Computed values

Q: What does r2SCAN meta-GGA give for Y2PdGa in Amm2, orthorhombic?
A: The Drude plasma energy ħΩ_p is 2.94 eV, the Fermi-surface rms average of v_F is 3.42 ×10⁵ m/s, the ρλ is 21.5 ×10⁻¹⁶ Ω m², the ω_p,min is 2.07 eV, the max. plasma freq. is 4.05 eV and the product of resistivity and electron mean free path along the most favourable axis is 13.0 ×10⁻¹⁶ Ω m².

Task: estimate the r2SCAN meta-GGA result for La2ScAl2 in P4/mbm, tetragonal.
Answer: cell volume per atom 28.7 Å3/atom